PBEsol on rescaled r²SCAN geometries run on Cu (Fm-3m), H-O pair (interstitial H and interstitial O), 108-site supercell (remark: not checked against measurements) finished: Eb of the most stable configuration found (Eb > 0 for attraction) = 0.027 eV